Computed values

Task: estimate the transition-state theory on r²SCAN+rVV10 result for tetrakis(dimethylamido)titanium adsorbed on a full inhibitor layer of bis(dimethylamino)dimethylsilane (bound by SiMe2(NMe2)2 + H* → SiC4H12N* + C2H7N; 2.1 per nm²), less one molecule per cell, on a-SiO$_2$ (4.1 OH/nm²) (surface cell area 1.45 nm², p = 10 Pa) (remark: not checked against measurements; one patch of a glass that a learned potential made; the reference layer relaxed to a lower form; the slab has a lower form; with estimated vibrations).
Answer: lg θ$_{eq}$ for molecular adsorption at 250 °C, with no reactions considered -8.4